{"compound": "BaNiMo2O8", "space_group": "R-3", "method": "hybrid DFT (HSE06)", "calculated smallest direct gap [eV]": 4.98}
{"compound": "Au2 P2 Th1", "space_group": "P-3m1", "method": "hybrid DFT (HSE06)", "calculated smallest direct gap [eV]": 1.06, "calculated fundamental gap including spin–orbit effects [eV]": 0.42, "calculated minimum direct band gap with spin-orbit coupling [eV]": 0.94}
{"compound": "Aurivillius-phase Bi2NbO5F", "space_group": "Pca2_1", "method": "hybrid DFT (HSE06)", "calculated smallest direct gap [eV]": 3.64, "calculated fundamental gap including spin–orbit effects [eV]": 3.38, "calculated minimum direct band gap with spin-orbit coupling [eV]": 3.38}
{"compound": "Eu1 Mo2 Na1 O8", "space_group": "I-4", "method": "hybrid DFT (HSE06)", "calculated smallest direct gap [eV]": 3.05}